Simulation summary

We ran r2SCAN on pyrite-type RhSe<sub>2</sub> (Pa-3, cubic) (geometry optimized at the r²SCAN level) and found that its Sharvin conductance per unit area through the (001) plane is 0.601 ×10¹⁵ S/m², its Sharvin conductance per unit area through the (110) plane is 0.621 ×10¹⁵ S/m² and its Sharvin conductance per unit area through the (111) plane is 0.624 ×10¹⁵ S/m². When BaPd2Sb2 (I4/mmm) (r2SCAN structure) is calculated with HSE06 (remark: without dispersion, so weakly bound layers or chains may lie too far apart), the Sharvin conductance per unit area through the (001) plane is 0.535 ×10¹⁵ S/m², the Sharvin conductance per unit area through the (100) plane is 0.445 ×10¹⁵ S/m², the Sharvin conductance per unit area through the (110) plane is 0.431 ×10¹⁵ S/m², the Sharvin conductance per unit area through the (101) plane is 0.461 ×10¹⁵ S/m² and the Sharvin conductance per unit area through the (111) plane is 0.445 ×10¹⁵ S/m². When orthorhombic ZrGa<sub>2</sub> (Cmmm, orthorhombic) (relaxed using the r2SCAN functional, a the shortest axis and b the longest) is calculated with r2SCAN with spin–orbit coupling, the Sharvin conductance per unit area through the (001) plane is 0.311 ×10¹⁵ S/m², the Sharvin conductance per unit area through the (100) plane is 0.466 ×10¹⁵ S/m², the Sharvin conductance per unit area through the (010) plane is 0.416 ×10¹⁵ S/m², the Sharvin conductance per unit area through the (110) plane is 0.467 ×10¹⁵ S/m², the Sharvin conductance per unit area through the (101) plane is 0.421 ×10¹⁵ S/m² and the Sharvin conductance per unit area through the (011) plane is 0.325 ×10¹⁵ S/m². We ran r2SCAN with spin–orbit coupling on tetragonal ZrNi<sub>2</sub>Si<sub>2</sub> (I4/mmm, tetragonal) (remark: not checked against measurements) and found that its Sharvin conductance per unit area through the (001) plane is 0.904 ×10¹⁵ S/m², its Sharvin conductance per unit area through the (100) plane is 0.699 ×10¹⁵ S/m², its Sharvin conductance per unit area through the (110) plane is 0.671 ×10¹⁵ S/m², its Sharvin conductance per unit area through the (101) plane is 0.747 ×10¹⁵ S/m², its Sharvin conductance per unit area through the (111) plane is 0.682 ×10¹⁵ S/m² and its orientation-averaged ballistic conductance per unit area is 0.773 ×10¹⁵ S/m². We ran PBEsol on alpha-CaGe<sub>2</sub> (geometry optimized at the r²SCAN level) and found that its Sharvin conductance per unit area through the (0001) plane is 0.0839 ×10¹⁵ S/m², its Sharvin conductance per unit area through the (10-10) plane is 0.106 ×10¹⁵ S/m², its Sharvin conductance per unit area through the (11-20) plane is 0.107 ×10¹⁵ S/m² and its Sharvin conductance per unit area through the (10-11) plane is 0.106 ×10¹⁵ S/m². We ran r2SCAN on cubic ZrB<sub>12</sub> (Fm-3m, cubic) (geometry optimized at the r²SCAN level) and found that its Sharvin conductance per unit area through the (001) plane is 0.505 ×10¹⁵ S/m², its Sharvin conductance per unit area through the (110) plane is 0.578 ×10¹⁵ S/m² and its Sharvin conductance per unit area through the (111) plane is 0.598 ×10¹⁵ S/m². We ran r2SCAN with spin–orbit coupling on orthorhombic W<sub>2</sub>NiB<sub>2</sub> (Immm, orthorhombic) (r2SCAN-relaxed structure, a < b < c) and found that its Sharvin conductance per unit area through the (111) plane is 0.264 ×10¹⁵ S/m². We ran HSE06 on orthorhombic NiPd<sub>2</sub>Te<sub>2</sub> (Ibam, orthorhombic) (r2SCAN-relaxed structure, c < a < b) and found that its Sharvin conductance per unit area through the (111) plane is 0.422 ×10¹⁵ S/m².